Computed values

Task: estimate the transition-state theory on optB88-vdW//r2SCAN+rVV10 result for MoO2Cl2 adsorbed on a full inhibitor layer of butanoic acid (bound by nPrCOOH + OH* → C4H7O2* + H2O; 3.4 per nm²) on amorphous SiO2 with 4.1 OH per nm² (1.45 nm² cell, gas at 10 Pa) (remark: not checked against measurements; one patch of a glass that a learned potential made; the slab has a lower form; with estimated vibrations).
Answer: log10(equilibrium coverage) of the molecularly adsorbed species at 400 °C, as a fraction of sites and with reactions neglected -7.2